Ce2Th3PuP6 in C2/m | r2SCAN meta-GGA | Th–P nearest-neighbor distance: 2.92 Å | Pu–P nearest-neighbor distance: 2.93 Å | Ce–P nearest-neighbor distance: 2.95 Å
monoclinic Cd2ZnAsI3 in Pm | r²SCAN+rVV10 | Zn–As nearest-neighbor distance: 2.37 Å | Cd–As nearest-neighbor distance: 2.54 Å | Zn–I nearest-neighbor distance: 2.61 Å | Cd–I nearest-neighbor distance: 2.82 Å